Computed values

| formula | symmetry | functional | result |
|---|---|---|---|
| KAg2FeV2O8 | P-3, no. 147 | r2SCAN+U | density 4.75 g/cm³; energy above competing phases -7 meV/atom |
| La2Fe2As3 | P2/c | DFT (r2SCAN) | density 6.29 g/cm³; energy above competing phases 82 meV/atom; cohesive energy 4.68 eV/atom; states at Fermi level 0.28 per eV per atom |